First-principles data

Compound; Case; Theory; Remark; Mean bond distance of the stretching bonds [Å]
low-cristobalite SiO2(101) (single-silanol coverage: 4.9 nm⁻²); "band of the Hf-N stretch of N bonded to two C and Hf (mixed with the rock of CH3 bonded to N; symmetric N-C stretch of CH3 bonded to N; 2 modes per cell) at the reacting site after the step Zr-O-H* + Hf(NMe2)4 → Zr-O-Hf(NMe2)3* + HNMe2 (earlier: ZrCl4 binds at O-H and loses Cl as HCl, then H2O replaces the grafted group's Cl with OH, releasing HCl (three times)), 1.6 nm² cell"; rev-vdW-DF2; the product may have lower forms; 2.041